Computed values

[r²SCAN on HSE06 geometries] m-zirconium oxide, silver incorporated on the zirconium sublattice, charge -2, spin 1/2, about C1 symmetry, nucleus: O with 3 Zr at 2.09 to 2.22 Å and 1 Ag at 2.12 Å, 2.12 Å from the atom with the most spin (remark: in a test radical the isotropic part was over 25% off the all-electron value): isotropic ¹⁷O hyperfine coupling a = -42.4 MHz, axial ¹⁷O hyperfine coupling b (A∥ = a + 2b) = -14.6 MHz
[binary-encounter-Bethe (BEB) theory on G0W0 levels//ωB97X-D3(BJ)] gaseous BH2Ph, name: phenylborane (remark: not checked against measurements): electron-impact ionization rate coefficient (Maxwellian electrons, kT = 2 eV) = 4.7e-16 m³/s, electron-impact ionization rate coefficient (Maxwellian electrons, kT = 3 eV) = 3.7e-15 m³/s, electron-impact ionization rate coefficient (Maxwellian electrons, kT = 5 eV) = 2.3e-14 m³/s, electron-impact ionization rate coefficient (Maxwellian electrons, kT = 10 eV) = 1.2e-13 m³/s
[rev-vdW-DF2] the reaction Zr(MeCp)2* → Zr(MeCp)* + (MeCp)* on Al-terminated D023-ZrAl3(110) (remark: this method puts whole depositions too far uphill): reaction energy (each species adsorbed separately) = -0.42 eV
[HSE06 (relaxed in HSE06) + transition-state theory with r²SCAN prefactors] H_i defect in amorphous In-Sn-Zn oxide, cation ratio In:Sn:Zn = 1:1:1, sample #4, 150 atoms (remark: a learned potential made the glass; the activation energy is too high, to judge by measurements on In-Ga-Zn oxides): activation energy of the defect's diffusivity (charge +1, 100 to 400 °C) = 1.31 eV, log10 of the diffusivity's Arrhenius prefactor in cm²/s (charge +1, 100 to 400 °C) = -1.1
[RPBE on rescaled PBEsol geometries] cobalt metal(501) surface (Fm-3m), unreconstructed (100) vicinal (remark: not checked against measurements): work function = 4.2 eV [experiment: Co (fcc, Fm-3m): work function = 5 eV]
[r²SCAN on HSE06 geometries] zircon-type hafnium orthosilicate, lanthanum incorporated on the hafnium sublattice next to silicon on the hafnium site, charge -2, spin 1/2, about C1 symmetry, nucleus: Hf with 8 O at 2.00 to 2.36 Å, 3.94 Å from the atom with the most spin: net spin on the atom (in its Voronoi cell) = 0.002 electrons
[PBEsol ΔSCF on r²SCAN+rVV10 geometries] TiN(111) slab capped by a complete layer of NH in place of the next N plane, O atom (bonded to H and C; accepting an H bond from N, donating an H bond to O) of intact adsorbed hexafluoroacetylacetone (enol), coverage 1.08 × 10¹⁴ cm⁻² (remark: its lab check passed, but had no case like this; an idealized termination; a bond of the surface opens): core-level O 1s binding energy (from the Fermi level, calibrated to one measured line) = 533.48 eV
[r²SCAN] Cu2Al3 (P-3m1), unsupported (10-10) film with a thickness of 0.43 nm, made, conduction along [0001] at 300 K, 4 layers of atoms, each face ending in aluminum (remark: not checked against measurements): ballistic conductance per width (Fermi level shifted by -0.2 eV) = 3.62 G₀/nm, ballistic conductance per width (Fermi level shifted by -0.1 eV) = 4.24 G₀/nm, ballistic conductance per width (Fermi level shifted by +0.1 eV) = 4.19 G₀/nm, ballistic conductance per width (Fermi level shifted by +0.2 eV) = 3.95 G₀/nm